{"formula": "Na2OSnTe", "sg": "#71", "xc": "r2SCAN", "energy of formation [eV/atom]": -1.1}
{"formula": "alpha-Al2O3", "xc": "r2SCAN with independent particles and HSE06's gap", "Abbe number": 94.6}
{"formula": "BInO2", "sg": "#167", "xc": "r2SCAN", "electronic permittivity by r2SCAN": 5.12}
{"formula": "CaMgPb2", "sg": "#225", "xc": "r2SCAN", "density [g/cm³]": 7.19, "energy above competing phases [meV/atom]": 88, "cohesive energy [eV/atom]": 2.72, "states at Fermi level [per eV per atom]": 0.38}
{"formula": "KNaO", "sg": "#129", "xc": "GW (G₀W₀@r2SCAN)", "computed band gap [eV]": 4.8}
{"formula": "Li2Si", "sg": "#166", "xc": "phonons alone in r2SCAN, at 300 K", "mean free path of electrons at 300 K in r2SCAN [nm]": 13.3}
{"formula": "ZnNiF6", "sg": "P312", "xc": "r2SCAN+U", "density [g/cm³]": 4.63, "energy above competing phases [meV/atom]": 13}
{"formula": "O3PbRa", "sg": "#221", "xc": "r2SCAN", "volume [Å³/atom]": 16}